First-principles data

| crystal | space group | method | remark | energy of mixing from LiGaSTe and LiGaSSe in the Cc structure [meV/atom] |
|---|---|---|---|---|
| Li4Ga4S4TeSe3 | P1 | r2SCAN+SOC | doubtful: it includes the strain energy of another functional's geometry | 5.192 |